Calculated properties

wurtzite aluminum nitride (P63mc), germanium on the aluminum site, direction-averaged, defect charge +1, carrier-phonon scattering not included | r2SCAN + T-matrix and Boltzmann transport (remark: this method missed its lab check on dopants that give free carriers; the defect's scattering is probably a little low) | threshold defect concentration (lowering the lattice thermal conductivity at 300 K by 10%): 8.7e+18 cm⁻³ | threshold defect concentration (lowering the lattice thermal conductivity at 300 K by 50%): 1.3e+20 cm⁻³
the reaction CH* → C* + H* on Ni-terminated δ-Ni2Si(100) (axes b < a < c) | RPBE//rev-vdW-DF2 (remark: not checked against measurements) | reaction energy (each species adsorbed separately): 0.64 eV
P21/c-phase Hf0.5Zr0.5O2 with 12.5% of cation sites La, 6.25% of cation sites Ti and 3.12% of O sites vacant to compensate charge, zero stress, one Hf13Zr13La4Ti2O62 special quasirandom structure (SQS) | r2SCAN+rVV10 (remark: not checked against measurements) | calculated band gap (counting any defect levels): 3.32 eV
free-standing HfO2 slab (parent phase: polar orthorhombic Pca21, orientation: (010), cation layers: 7), without surface passivation, polar axis along [001] | r2SCAN+rVV10 (remark: not checked against measurements) | effective coordination number in cation layer 7 (counted from the face with the higher vacuum level): 4.9
adsorbed SiCl3OH on the Mo–Si-terminated t-MoSi2(110) surface (t = tetragonal) | detailed balance with unit sticking on r2SCAN+rVV10//rev-vdW-DF2 (remark: the same calculation in rev-vdW-DF2 missed its lab check on binding energies) | log10 of the desorption rate constant in s⁻¹ (200 °C): 0.9 | log10 of the desorption rate constant in s⁻¹ (300 °C): 3.7 | log10 of the desorption rate constant in s⁻¹ (400 °C): 5.6
the gas-phase dissociative ionization e⁻ + IrBr → Ir⁺ + Br + 2 e⁻ | r2SCAN-D4//ωB97X-D3(BJ) (remark: not checked against measurements; includes a large, rough spin-orbit shift; a ground state's spin is unsure) | thermochemical threshold energy at 0 K: 12.08 eV
4H-silicon carbide, titanium–hydrogen complex (Ti_Si–H_i), 4H polytype, charge state -1, point group Cs | RPBE at r2SCAN's lattice | bond length H-Ti (at the defect): 1.759 Å
gaseous BMe2(OMe) | PBE0-D3(BJ) | B-C distance (centre to ligand): 1.568 Å | B-O distance (centre to ligand): 1.361 Å | intrinsic atomic orbital charge on the central B: 0.49 e | Bader charge on the central B: 2.12 e
non-crystalline Al2O3 with 7.2 surface OH groups per square nanometer, MoCl5 adsorbed on a full inhibitor layer of HCOOH (bound by HCOOH + OH* → CHO2* + H2O; 4.5 per nm²), less one molecule per cell,, 1.11 nm² supercell | r2SCAN+rVV10 (remark: not checked against measurements; one patch of a glass that a learned potential made; the slab has a lower form) | molecular adsorption energy (negative if bound): -1.51 eV
adsorbate-free amorphous InGaZnO4, etch step *ZnF + HF(g) → *ZnF-F + H (on 1 O) (HF splitting its H-F bond; once the site has reacted with 1 HF), at a site with one Zn that starts bonded to F at 1.96, O at 1.96, O at 1.98 and O at 2.04 Å, 1.16 nm² cell | HSE06-D3(BJ)//r2SCAN+rVV10 (remark: one patch of a glass that a learned potential made; the reference surface relaxed to a lower form) | calculated gap of the thin slab with its surface states (before the step): 2.84 eV | highest occupied level of the slab (before the step, relative to vacuum): -7.78 eV | lowest unoccupied level of the slab (before the step, relative to vacuum): -4.94 eV | calculated gap of the thin slab with its surface states (with the products adsorbed): 2.63 eV
Hf(OEt)4 adsorbed on α-cristobalite SiO2(101) with 2.4 OSiMe3 and 2.4 OH per nm², molecularly adsorbed at 0.61 per nm² | r2SCAN+rVV10 (remark: one of several forms of this termination) | deformation energy of the surface: 0.29 eV | deformation energy of the adsorbate: 0.10 eV | interaction energy of the deformed adsorbate and surface: -1.45 eV | nonlocal dispersion term of the adsorption energy: -0.83 eV
La in place of Hf at the 180° domain wall on (010) in polar orthorhombic (Pca21) Hf0.5Zr0.5O2, with the tetragonal pattern kept and the polar layers in register, cations ordered in planes that alternate along c, at +1% biaxial strain across the polar axis, charge -1, defect at (0, 0, 0) of the non-polar parent's cell, one defect per 53 Å² of wall | HSE06 on r2SCAN+rVV10 geometries (remark: not checked against measurements; uncorrected for its images' field, which can attract the wall) | binding energy to the wall (positive if they attract): 0.140 eV | size of its energy difference between the two domains: 0.001 eV
the third transition state in the aqueous cleavage of the Ge-O bond of Ge(OH)2F-OGe(OH)3 (a cluster model of GeO2) by H2O2 (keeping its O-O bond), 3 further explicit waters, etchant at 1 mol/L, associative path; at this point: Ge-O breaks | B3LYP-D4/C-PCM | Ge-O distance (bond to the leaving group): 2.411 Å | magnitude of the imaginary frequency: 72 cm-1
VSi2 (P6222), H migration by the interstitial mechanism, no tunneling, direction unspecified | r2SCAN + harmonic transition-state theory (remark: not checked against measurements) | ratio of deuterium's diffusivity to hydrogen's (100 °C): 0.65 | ratio of deuterium's diffusivity to hydrogen's (400 °C): 0.71 | ratio of deuterium's diffusivity to hydrogen's (800 °C): 0.71
adsorbed CCH2CH2C on Ir(111) | r2SCAN+rVV10//rev-vdW-DF2 (remark: the same calculation in rev-vdW-DF2 missed its lab check) | formation energy (against CH4(g) and H2(g)): 2.92 eV
amorphous form of Ga2O3, O atom (bonded to 4 Ga at 1.98 to 2.15 Å), undefected host, quenched structure no. 2 | HSE06 on r2SCAN geometries (remark: such values missed their lab check; a learned potential made the glass; the sign means little, as η is near 1) | quadrupole coupling C_Q of ¹⁷O: 2.78 MHz
diamond-cubic germanium (Fd-3m), interstitial tungsten atom, Δμi = 0 for all elements, relative to the elemental phases | HSE06 hybrid DFT (remark: an unsure finite-size correction; a lower state may be missing; a hybrid suits this metal reservoir poorly; not checked against measurements) | formation energy with Fermi level in mid gap: 5.25 eV | most stable charge with Fermi level in mid gap: 1 e | formation energy with Fermi level at valence band top (charge +1): 4.87 eV | formation energy with Fermi level at valence band top (charge 0): 5.33 eV
bare Mo(110), reaction Mo(CO)6 → Mo(CO)5* + CO* at a full inhibitor layer of trimethoxy(propyl)silane (bound by Si(nPr)(OMe)3 → SiC5H13O2* + CH2O* + ½ H2; 2.0 per nm²), 1.54 nm² cell, gas at 10 Pa | transition-state theory on optB88-vdW//r2SCAN+rVV10 (remark: not checked against measurements; from a constrained structure, not a true saddle; other bonds change too; the inhibitors move aside, over an unknown barrier; the top may be a constrained point on the way into the layer; with estimated vibrations) | Arrhenius activation energy of the reaction from the adsorbed state (250 °C): 1.04 eV | log10 of the rate constant of the reaction from the adsorbed state in s⁻¹ (250 °C): 2.1 | log10 of the reverse rate constant in s⁻¹ (250 °C): -10.3 | log10 of the reaction probability per collision (250 °C): -8.5
bixbyite indium oxide (Ia-3), interstitial nitrogen atom, charge +1, spin 1, about C1 symmetry, nucleus: O with 4 In at 2.17 to 2.23 Å, 2.72 Å from the atom with the most spin | HSE06 hybrid DFT (remark: the sign means little, as η is near 1) | quadrupole coupling eQVzz/h of ¹⁷O: -1.42 MHz | field-gradient asymmetry η: 0.99
SO2 on bare CoSi2(111) terminated by a Si-Co-Si trilayer, molecularly adsorbed at 0.91 per nm² | r2SCAN+rVV10 | net Bader charge on the adsorbate: -1.48 e | work function change on adsorption: -0.02 eV
polar dissociation of an isolated SO2Cl2 molecule to SO2Cl⁺ and Cl⁻ by electron impact | B2GP-PLYP-D3(BJ)//ωB97X-D3(BJ) (remark: not checked against measurements) | thermochemical threshold energy at 0 K: 8.84 eV
H3PO4-induced Si–O scission of Si(NHSiH3)(OSiH3)(OH)-OSiH3 (SiON cluster model) in water, with 3 extra explicit water molecules and 1 M etchant, via an associative route | ωB97M-V/C-PCM//B3LYP-D4 (remark: this method missed its lab check; the change with temperature is unreliable) | log10 of the Eyring rate per bond in s⁻¹ (80 °C, 1 mol/L of etchant): 0.8 | log10 of the Eyring rate per bond in s⁻¹ (160 °C, 1 mol/L of etchant): 0.8
InGaZnO4 (space group R3m) doped with 3.1×10²¹ cm⁻³ Hf on 25% of the Zn sites, crystalline, Ga and Zn in distinct layers, ordered neutral dopants, lattice constants fixed at pristine r2SCAN values, SOC neglected | r2SCAN meta-GGA (remark: not checked against measurements) | shift of the conduction band edge on doping (aligned at the host's cores): -0.164 eV | spectral weight kept by the conduction band edge: 98 % | share of the conduction band edge on Hf: 2.1 %
Ru(0001)-(2×2)-O (0.25 ML, hcp sites), reaction MoO2Cl2 → MoOCl2* + O*, 1.01 nm² periodic slab, gas held at 10 Pa | transition-state theory on rev-vdW-DF2//r2SCAN+rVV10 (remark: this method missed its lab check on sticking probabilities; a higher saddle may lie on the way; with estimated vibrations) | log10 of the rate constant of the reaction from the adsorbed state in s⁻¹ (250 °C): 7.6
gaseous Fe(dmbd)(CO)2, name: dicarbonyl(2,3-dimethylbutadiene)iron | r2SCAN-D4//ωB97X-D3(BJ) (remark: not checked against measurements) | anion vertical detachment energy: 2.10 eV
non-crystalline In–Ga–Zn oxide with [In]:[Ga]:[Zn] = 4:1:1, O atom (neighbours In at 2.09 Å (which has 5 O), In at 2.18 Å (5 O), In at 2.27 Å (5 O), In at 2.41 Å (5 O); 2.61 Å from the defect) at an O vacancy (charge 0; the missing O was bonded to 2 In and 1 Ga; nearest metals In at 1.6 Å, In at 1.8 Å, Ga at 2.8 Å, In at 3.2 Å and In at 3.9 Å), broadened by 1 eV, energy scale aligned to the experimental peak of ZnO | r2SCAN with a full core hole (remark: such values missed their lab check; a learned potential made the glass; includes a lasting rearrangement of the glass) | onset of the O K-edge absorption (where the cross-section reaches 0.25 Mb): 531.42 eV | centroid of the O K-edge absorption (over 528 to 548 eV): 538.14 eV | peak energy of the O K-edge absorption (1st of 4 peaks): 533.4 eV | peak energy of the O K-edge absorption (2nd of 4 peaks): 535.3 eV | peak energy of the O K-edge absorption (3rd of 4 peaks): 541.0 eV | peak energy of the O K-edge absorption (4th of 4 peaks): 545.4 eV
zinc blende AlN with Zn on 4.17% of the cation sites and Si on 4.17% of the cation sites, stress-free, one quasi-random Al44Zn2Si2N48 cell | HSE06 on r2SCAN+rVV10 geometries (remark: not checked against measurements) | highest filled level relative to the wurtzite phase's (aligned at the anions): 0.70 eV | lowest empty level relative to the wurtzite phase's (aligned at the anions): -1.17 eV
polar orthorhombic (Pca21) HfO2 with Zn on 9.38% of the cation sites and compensating vacancies on 4.69% of the O sites, stress-free, one quasi-random Hf29Zn3O61 cell | r2SCAN meta-GGA (remark: not checked against measurements) | mean optical permittivity: 4.61
•N=Si2 center near the Si3N4 interface with polar Al0.25Ga0.75N surfaces, 2.4 Å into the amorphous Si3N4 from interface 2, the N face, (000-1), of Al0.25Ga0.75N against Si3N4, total charge 0, reaction: N• + H2 → N-H + H | r2SCAN meta-GGA (remark: one path at one site in one model; an end point may not be fully relaxed; not checked against measurements) | energy of the initial state relative to the neutral dangling bond alone and H2 in the gas: 0.34 eV | energy of the transition state relative to the neutral dangling bond alone and H2 in the gas: 1.26 eV | reaction energy from separated reactants to separated products: 0.57 eV
monolayer of MoS2, recoil ejection of S from the surface, kick 50° from the outward normal at a random open azimuth to the S atom, which has 3 S-Mo bonds to the surface and is outermost, 1.40 nm² cell at 0 K | r2SCAN+rVV10 on r2SCAN geometries (remark: not checked against measurements) | frozen-atom removal energy (to take neutral S far away with every atom frozen): 6.25 eV
Mo_6 on fully CH3-terminated Si(111) (one CH3 on each top Si atom) | r2SCAN+rVV10 (remark: this method missed its lab check; reactions weren't searched for, so a lower one may exist) | energy of a form that breaks surface bonds, relative to the lowest intact form: -0.58 eV
CH3O* adlayer on C49-TiSi2(021) (Si termination, a < c < b), surface cell area 1.36 nm² | rev-vdW-DF2 (remark: the surface itself rearranges) | work function (8.8 per nm²): 3.07 eV | mean Bader charge per adsorbate (8.8 per nm²): -0.83 e | work function (9.6 per nm²): 2.92 eV | mean Bader charge per adsorbate (9.6 per nm²): -0.82 e